First-principles data

SCAN+rVV10 gives Cu2CdGeS2Se2 (Fmm2) a formation energy of -0.4 eV/atom. revTPSS gives In5P3Sb2 (R3m) (remark: doubtful: it includes the strain energy of another functional's geometry) a formation energy of -0.1 eV/atom. rVV10 gives Pb3Sn3SeS5 (Cm) a formation energy of -0.6 eV/atom. revTPSS gives Cs3AgTe (P63/m) (remark: doubtful: it includes the strain energy of another functional's geometry) a formation energy of -0.5 eV/atom. r2SCAN+D3(BJ) predicts that Mo4S5Se3 (Cm) has a formation energy of -0.9 eV/atom. r2SCAN+D3(BJ) predicts that MgLuAlO4 (Imma) has a formation energy of -3.3 eV/atom. DFT-LDA predicts that Ge3Si5 (R3m) has a formation energy of 0.0 eV/atom. WC gives Sr2PdO4 (Cmmm) a formation energy of -2.0 eV/atom. GGA-PBEsol predicts that Mg5ZnS2Te4 (Cm) has a formation energy of -0.9 eV/atom. GGA-PBEsol predicts that Ga2Al3P3Sb2 (Imm2) has a formation energy of -0.3 eV/atom. r2SCAN+D3(BJ)-ATM gives Sr3CdIn6O12Te (R3m) (remark: doubtful: it includes the strain energy of another functional's geometry) a formation energy of -1.9 eV/atom. PET-MAD-S 1.6 (machine-learned potential) predicts that PdSnSb2 (Cmmm) has a formation energy of -0.1 eV/atom. r²SCAN predicts that SrSnS2 (Cm) has a formation energy of -1.5 eV/atom. RPA@r2SCAN predicts that Ti3Si (Pm-3n) has a formation energy of -0.4 eV/atom. GGA-PBEsol predicts that HfTi2IrAu2Al3 (Amm2) has a formation energy of -0.7 eV/atom. DFT-LDA gives Al2Ga4As3Sb3 (P3m1) a formation energy of -0.2 eV/atom. GGA-PBEsol predicts that Zr3Pd5AuAl3 (Imm2) has a formation energy of -0.8 eV/atom. r²SCAN predicts that InGa3As3N (Pm) has a formation energy of -0.3 eV/atom. PET-MAD-S 1.6 (machine-learned potential) gives Ga6N2P3As (P3m1) a formation energy of -0.3 eV/atom. SOGGA predicts that Ca2RuZn6 (P-3m1) has a formation energy of -0.1 eV/atom. HSE06+D3(BJ) predicts that Sb3AsO4F4 (P1) has a formation energy of -1.7 eV/atom. optB88-vdW gives YPd (Cmcm) (remark: doubtful: it includes the strain energy of another functional's geometry) a formation energy of -1.0 eV/atom. Experimentally, YPd (phase not stated) has a formation enthalpy of -190 kJ/mol (298 K, high temperature calorimetry). GGA-PBEsol predicts that Ga3AlNAs3 (Amm2) has a formation energy of -0.2 eV/atom. r2SCAN+SOC predicts that BaSn2 (P63/mmc) has a formation energy of -0.7 eV/atom.